Computed values

When the band of the twist of SiH2 bonded to Cl and Sn (one mode per cell) at the reacting site after the step SiH2Cl2(g) → SiH2Cl* + Cl* (at the two atoms of one dimer (bare Si and bare Sn)) on otherwise H-passivated Si(001)-(2×1) surface (lateral cell size 2.4 nm²) is calculated with r²SCAN+rVV10 (remark: not checked against measurements; the product may have lower forms), the infrared intensity (per cell, field normal to the surface) is 0.7 km/mol. We ran rev-vdW-DF2 on the band of the O-H stretch of OH bonded to Si (2 modes per cell) at the reacting site before the step O-H* + SiMe3(OMe) → O-SiMe2(OMe)* + CH4 on amorphous SiO2 with 4.1 OH/nm² (lateral cell size 1.5 nm²) (remark: not checked against measurements; one small patch, and a learned potential made the glass) and found that its infrared intensity (per cell, field normal to the surface) is 100 km/mol. We ran harmonic transition-state theory on r²SCAN+rVV10//rev-vdW-DF2 on the reaction Me-amd* → CH3NC(CH3)NCH2* + H* on Ru(10-15) precovered with 23.6 B per nm² (1.35 nm² cell, Me-amd: N,N'-dimethylacetamidinate) (remark: the same calculation in rev-vdW-DF2 missed its lab check on clean surfaces' barriers; the surface itself rearranges; the layer rearranges into a higher form than its reference, and a lower one may exist; the barrier may be far too high, as the path may not begin at the reactant's lowest pose; the search may have missed a lower arrangement of the layer; the barrier may be too low, as DFT didn't follow the whole path) and found that its log10 of the forward rate constant in s⁻¹ (200 °C) is -0.1, its log10 of the forward rate constant in s⁻¹ (300 °C) is 2.1 and its log10 of the forward rate constant in s⁻¹ (400 °C) is 3.6. When CH2OH(ads) on N(CH3)2-precovered Mo(321) with a N(CH3)2 areal density of 3.6 × 10^14 cm⁻² (simulation cell of 1.11 nm² in the surface plane) is calculated with r²SCAN+rVV10//rev-vdW-DF2 (remark: the same calculation in rev-vdW-DF2 missed its lab check on clean surfaces), the formation energy (against CH4(g), H2O(g) and H2(g)) is 1.37 eV and the change in adsorption energy from the clean surface (positive if weaker) is 1.13 eV. When an In atom (bonded to 5 O; 3.75 Å from the defect) at an O vacancy holding one H (charge +1; as H on metal; the missing O was bonded to 3 In and 1 Zn; nearest metals In at 1.9 Å, In at 2.3 Å, In at 2.3 Å, Zn at 2.7 Å and In at 3.3 Å) in a-In-Zn-O (cation ratio In:Zn = 2:1) is calculated with LAK on r²SCAN geometries (remark: such values missed their lab check, which had only other elements; a learned potential made the glass), the quadrupole coupling C_Q of ¹¹⁵In is 170 MHz. When the gas-phase protolysis Pt(CH3)(cod)I + HI → Pt(cod)I2 + CH4 (cod: 1,5-cyclooctadiene) is calculated with ωB97X-D3(BJ), the activation entropy at 298 K and 1 bar (from separated reactants, singlet path) is -159.5 J/(mol K) and the zero-point contribution to the activation enthalpy (from separated reactants, singlet path) is 1.9 kJ/mol. We ran PBEsol ΔSCF on r²SCAN geometries on a complex of a C atom occupying a P lattice site and a P antisite on the In site (CP–PIn) in InP (charge -1, atom: In with 1 C at 2.32 Å and 3 P at 2.58 to 2.59 Å, 2.3 Å from the defect) (remark: such values missed their lab check, which had only other elements; one k-point can split like atoms by about 0.3 eV) and found that its core-level In 3d binding-energy shift (relative to the perfect crystal) is -0.12 eV. We ran r²SCAN with semicore states on an O atom (bonded to 2 Ga and 2 Zn at 1.87 to 2.33 Å) in amorphous In-Ga-Zn oxide (In:Ga:Zn = 1:3:6) (defect-free, quenched sample 6) (remark: such values missed their lab check; a learned potential made the glass) and found that its quadrupole coupling C_Q of ¹⁷O is -3.06 MHz. When a complex of a P atom occupying a C lattice site and an O interstitial defect (P_C–O_i) in 4H-SiC (P63mc) (4H polytype, charge 0, spin 1/2, on the quasi-cubic site of C, about C1 symmetry, nucleus: Si with 4 C at 1.88 to 1.90 Å, 2.69 Å from the atom with the most spin) is calculated with r²SCAN on HSE06 geometries (remark: this charge is never the stable one; probably depends on the cell's size; sensitive to the k-mesh; rough, as it's sensitive to the k-mesh; the isotropic part lacks core polarization), the isotropic ²⁹Si hyperfine coupling a is -27.6 MHz and the axial ²⁹Si hyperfine coupling b (A∥ = a + 2b) is -1.54 MHz. When the recoil ejection of MgF from the surface of initially clean MgO(100) in which O is replaced by 2 F, 11.4 per square nanometre (collective kick of the MgF unit (shared ligands in) along the surface normal, outward, 4 Mg–F and 1 F–Mg bonds to the surface, Mg at −0.45 Å relative to the highest atom, 1.41 nm² cell, 0 K) is calculated with r²SCAN molecular dynamics (remark: not checked against measurements), the outward kinetic energy left to the MgF once it has escaped (estimated after a recoil of 13.8 eV) is 0.52 eV and the outward kinetic energy left to the MgF once it has escaped (estimated after a recoil of 15.27 eV) is 2.32 eV. When tetragonal SrTiO3(001) with a TiO2 top layer, initially bare, after 0.8 HBr per nm² are adsorbed (lateral cell area of 1.21 nm²) is calculated with r²SCAN+rVV10 (remark: from a provisional projection), the mean H-O ICOHP (added H bonded to 1 O) is -9.45 eV and the mean H-O bond order ICOBI (added H bonded to 1 O) is 0.78. We ran PBEsol ΔSCF on r²SCAN geometries on Na on Cd's site next to a vacancy of Te in zinc-blende CdTe (F-43m) (charge +1, atom: Cd with 3 Te at 2.76 Å, 3.6 Å from the defect) (remark: such values missed their lab check, which had only other elements) and found that its core-level Cd 3d binding-energy shift (relative to the perfect crystal) is 0.71 eV. When an ordered monolayer of the thiol C11H22S (R-SH → RS* + ½ H2, R = undec-10-enyl) on (111) face of bare iridium (grafting density 4.49 molecules/nm², 2 per simulation cell) is calculated with optB88-vdW on rev-vdW-DF2 geometries (remark: this kind of calculation missed its lab check; such changes were mostly too negative; noisy by about 0.05 eV), the change in work function on coating is -1.75 eV. We ran optB88-vdW//rev-vdW-DF2 on the reaction cyclo[CH(SiH)CHCHCHCH]* → (Cp)* + SiH* on Mo/Si-terminated tetragonal MoSi2(110) (remark: not checked against measurements) and found that its reaction energy (each species adsorbed separately) is 0.06 eV. We ran DFT-HSE06 on a complex of a Mn atom occupying a Ga lattice site and the N vacancy (MnGa–VN) in GaN (charge +1, spin 2, about Cs symmetry, nucleus: N with 1 Mn at 1.93 Å and 3 Ga at 1.98 Å, 1.93 Å from the atom with the most spin) and found that its isotropic ¹⁴N hyperfine coupling a is -3.36 MHz, its axial ¹⁴N hyperfine coupling b (A∥ = a + 2b) is -1.80 MHz, its quadrupole coupling eQVzz/h of ¹⁴N is 1.17 MHz, its field-gradient asymmetry η is 0.12, its net spin on the atom (in its Voronoi cell) is -0.087 electrons and its net s spin on the atom (in its PAW sphere) is -0.007 electrons. When AlAs (F-43m) with Si on 1.56% of the Al sites (3.4×10²⁰ cm⁻³) (periodic array of neutral dopants, at the undoped r2SCAN lattice, no spin-orbit coupling) is calculated with TASK on r²SCAN geometries (remark: the same calculation in HSE06 missed its lab check), the calculated change in the band gap on doping (between the host-like band edges) is -0.047 eV. When the reaction Mo(CH3C(CH2)(CH3)N)((CH3)3CN)(N(CH3)2)2* → Mo((CH3)3CN)(N(CH3)2)2* + CH3C(CH2)(CH3)N* on Si-terminated Mo5Si3(110) is calculated with harmonic transition-state theory on RPBE//rev-vdW-DF2, the log10 of the forward rate constant in s⁻¹ (200 °C) is 13.0, the log10 of the forward rate constant in s⁻¹ (300 °C) is 13.1, the log10 of the forward rate constant in s⁻¹ (400 °C) is 13.1 and the log10 of the backward rate constant in s⁻¹ (300 °C, per site at unit coverages) is -0.9. We ran PBE0-D3(BJ)/SMD//B3LYP-D4 on the aqueous cleavage of the Si-O bond of SiF-O at a corner of the cube Si8O12, whose other corners bear H (a cluster model of SiO2) by acid hydrolysis with H3O⁺ (3 additional explicit H₂O, etchant at 1 mol L⁻¹, associative reaction path) (remark: this method missed its lab check; the change with temperature is unreliable; probably too high, as the hydronium must stay beside the bond) and found that its log10 of the Eyring rate per bond in s⁻¹ (80 °C, 1 mol/L of etchant) is -4.7 and its log10 of the Eyring rate per bond in s⁻¹ (160 °C, 1 mol/L of etchant) is -3.4. When a Cr atom occupying a Ti lattice site (CrTi) in TiC (Fm-3m) is calculated with RPBE on r²SCAN geometries (remark: not checked against measurements), the solution energy (against bulk Cr and bulk Ti) is 2.10 eV. We ran HSE06 ΔSCF on r²SCAN+rVV10 geometries on a surface O atom (bonded to H and 2 Hf; accepting an H bond from O, donating an H bond to Cl; 0.3 Å below the adsorbate-free surface's top heavy atom) beside reacted HCl (split into Cl (on Hf) and H (on O)) on aminated monoclinic HfO2(001) slab with 3.8 NH2 and 3.8 OH per nm², both in bridge sites (θ = 0.95 nm⁻²) (remark: its lab check passed, but had no case like this; the surface is metastable, as it has a lower form; other products may be lower) and found that its core-level O 1s binding energy (from the vacuum level of the adsorbate-free surface, calibrated to one measured line) is 536.48 eV and its core-level O 1s binding-energy shift (relative to the substrate's own line) is 1.78 eV. We ran rev-vdW-DF2 on Mo substituting for Co at the coincidence interface of Si-terminated CoSi2(111) with two sheets of graphene (one solute atom per 1.10 nm², matched at 3:7 surface cells, rotated by 10.9°, graphene strained by 0.1% and 0.1%) (remark: not checked against measurements; an idealized interface, with no sites tried inside the graphene; a lower, rearranged form isn't counted) and found that its segregation energy from its most stable form, off the lattice sites beside an empty Co site, in bulk CoSi2 (negative if bound) (most stable site) is -0.53 eV. We ran LAK with a full core hole on r²SCAN geometries on an O atom (of a hydroxyl; neighbours Ga at 2.03 Å (which has 5 O), Ga at 2.10 Å (5 O), In at 2.31 Å (6 O); H at 0.971 Å; 0.97 Å from the defect) at interstitial H (charge +1; as a hydroxyl; nearest metals Ga at 2.5 Å, In at 2.6 Å, Ga at 2.6 Å, Ga at 2.7 Å and In at 2.8 Å) in a-In-Ga-O (cation ratio In:Ga = 1:1) (remark: such values missed their lab check; a learned potential made the glass; includes a lasting rearrangement of the glass) and found that its shift of the onset of the O K-edge absorption (relative to the same atom without the defect) is 1.22 eV and its shift of the centroid of the O K-edge absorption (relative to the same atom without the defect) is 0.94 eV. We ran PBEsol ΔSCF on r²SCAN+rVV10 geometries on a C atom (bonded to 3 H and N; C-N 1.45 Å; one of 3 alike) of intact adsorbed Zr(NEtMe)4 on bare β-Si3N4 (0001) surface (θ = 0.67 nm⁻²) (remark: its lab check passed, but had no case like this; the surface is metastable, as it has a lower form; partly dissociated, with a bond stretched by over 18%) and found that its core-level C 1s binding energy (from the vacuum level of the adsorbate-free surface, calibrated to one measured line) is 291.19 eV. We ran rev-vdW-DF2 on the surface reaction cyclo[C(CH2CH3)(SiCl)CHCHCHCH](ads) → cyclo[C(CH2CH3)(Si)CHCHCHCH](ads) + Cl(ads) on CoSi2(110) with mixed Co/Si termination (remark: not checked against measurements) and found that its reaction energy (each species adsorbed separately) is 0.07 eV. We ran r²SCAN+rVV10 on zinc blende AlN with Ga on 16.7% of the cation sites and La on 16.7% of the cation sites (stress-free, one quasi-random Al32Ga8La8N48 cell) and found that its volume per cation site is 23.93 Å³. When a Ru atom occupying an Al lattice site (RuAl) in alpha-Al2O3 (R-3c) (charge -2, spin 1/2, about C1 symmetry, nucleus: Al with 6 O at 1.75 to 2.02 Å, 3.53 Å from the atom with the most spin) is calculated with r²SCAN on HSE06 geometries (remark: this charge is never the stable one), the quadrupole coupling eQVzz/h of ²⁷Al is -8.55 MHz and the net spin on the atom (in its Voronoi cell) is 0.002 electrons. We ran transition-state theory on rev-vdW-DF2//r²SCAN+rVV10 on the reaction H2O → OH* + H* (dissociative adsorption) on adsorbate-free Pt(111) (1.07 nm² slab cell) (remark: r2SCAN+rVV10 missed its lab check on barriers; its electronic state is in doubt) and found that its log10 of the rate of crossing the barrier in s⁻¹ (from the gas at 1 Torr, per free site, 100 °C) is -3.7, its log10 of the rate of crossing the barrier in s⁻¹ (from the gas at 1 Torr, per free site, 200 °C) is -2.4, its log10 of the rate of crossing the barrier in s⁻¹ (from the gas at 1 Torr, per free site, 300 °C) is -1.6, its log10 of the rate of crossing the barrier in s⁻¹ (from the gas at 1 Torr, per free site, 400 °C) is -0.9, its log10 of the rate constant of crossing the barrier in s⁻¹ (from the adsorbed state, 100 °C) is 1.5 and its log10 of the rate constant of crossing the barrier in s⁻¹ (from the adsorbed state, 200 °C) is 3.6. We ran HSE06 on r²SCAN geometries on a Ga atom (bonded to 5 O; 3.59 Å from the defect) at an O vacancy (charge 0; the missing O was bonded to 3 Ga; nearest metals Ga at 1.4 Å, Ga at 1.7 Å, Ga at 2.1 Å, Ga at 3.1 Å and Ga at 3.6 Å) in a-In-Ga-O (cation ratio In:Ga = 1:5) (remark: such values missed their lab check; a learned potential made the glass) and found that its quadrupole coupling C_Q of ⁷¹Ga is 23.0 MHz. We ran ωB97M-V//ωB97X-D3(BJ) on the vapor-phase protolysis CuI + HN(CH3)2 -> Cu(N(CH3)2) + HI (remark: this method missed its lab check on transition metals' reaction enthalpies) and found that its reaction enthalpy at 298 K is 193.0 kJ/mol, its Gibbs energy of reaction at 100 °C and 1 bar is 194.4 kJ/mol, its Gibbs energy of reaction at 200 °C and 1 bar is 194.5 kJ/mol, its Gibbs energy of reaction at 300 °C and 1 bar is 194.5 kJ/mol and its Gibbs energy of reaction at 400 °C and 1 bar is 194.3 kJ/mol. We ran RPBE//rev-vdW-DF2 on RuCl4 adsorbed on CsCl-type RuSi(110), Ru/Si termination, I precoverage 4.1 nm⁻² (simulation cell of 0.97 nm² in the surface plane) (remark: the same calculation in rev-vdW-DF2 missed its lab check on clean surfaces; the layer rearranges into a higher form than its reference, and a lower one may exist; an adsorbed state may be short-lived) and found that its adsorption energy (negative if bound) is -0.50 eV and its change in adsorption energy from the clean surface (positive if weaker) is 1.84 eV. We ran rev-vdW-DF2 on an ordered monolayer of the thiol C10H5F17S (R-SH → RS* + ½ H2, R = 1H,1H,2H,2H-perfluorodecyl) on bare NiAl(110) surface (grafting density 2.47 molecules/nm², 2 per simulation cell) and found that its number of gauche bonds in the tails is 0 per cell, its mean number of bonds to the surface is 2.5 per molecule, its mean bond length from the molecule's S to the surface's Ni is 2.30 Å and its mean bond length from the molecule's S to the surface's Al is 2.40 Å. When a complex of a N atom occupying an O lattice site and a Si atom occupying a Ga lattice site (NO–SiGa) in InGaZnO4 (P2/m) (cation-ordered structure, O site coordinated by 2 Ga + 2 Zn (mean distance 2.03 Å), total magnetic moment 1 μB for q = +1 and 0 μB for q = 0) is calculated with HSE06 + one-dimensional multiphonon theory (remark: near or past the s-wave limit, so it only shows fast capture; such values missed their lab check badly, and real capture can be far faster), the direct multiphonon capture cross-section at 450 K (hole capture at charge 0) is 7.5e-15 cm².